Computed values

According to ωB97X-D3(BJ), the gas-phase ligand exchange ZrF4 + Al(CH3)3 → Zr(CH3)F3 + Al(CH3)2F has a reaction entropy at 298 K and 1 bar of 24.2 J/(mol K) and a zero-point contribution to the reaction enthalpy of -1.0 kJ/mol.